DFT results

formula & space group & method & ΔHf [eV per atom] \\
\hline
CdMg2Cu2 & I4/mmm & hybrid DFT (HSE06) & 0.16 \\
Cr3Si-type Ti3Pt & - & hybrid DFT (HSE06) & -0.70 \\